Bi4GeHg2Pb (I-4) | SCAN+rVV10 (remark: doubtful: it includes the strain energy of another functional's geometry) | formation enthalpy 0.16 eV atom⁻¹
Ti2Zr4B3C (C2) | r2SCAN | formation enthalpy -0.51 eV atom⁻¹
RhSc4Zr (P4/mmm) | PBEsol | formation enthalpy -0.30 eV atom⁻¹
Ga3AlAs2Sb2 (R3m) | LDA (remark: doubtful: it includes the strain energy of another functional's geometry) | formation enthalpy -0.19 eV atom⁻¹
AuTiZr (I4mm) | PBEsol | formation enthalpy -0.40 eV atom⁻¹
CFe2Ga2Y (P4/mmm) | LDA | formation enthalpy -0.50 eV atom⁻¹
Ca2FeO3 (P-3m1) | RPA@r2SCAN | formation enthalpy -2.58 eV atom⁻¹
AlIr2Sn2 (P-3m1) | r2SCAN | formation enthalpy -0.42 eV atom⁻¹
Y2Ir2In (Immm) | LDA | formation enthalpy -0.78 eV atom⁻¹
cadmium aluminum sulfide (R-3m) | r2SCAN+rVV10 (remark: doubtful: it includes the strain energy of another functional's geometry) | formation enthalpy -1.12 eV atom⁻¹
Ca4MgTe5 (R-3m) | r2SCAN | formation enthalpy -1.73 eV atom⁻¹
Pb4Se3Te (R-3m) | HSE06 | formation enthalpy -0.57 eV atom⁻¹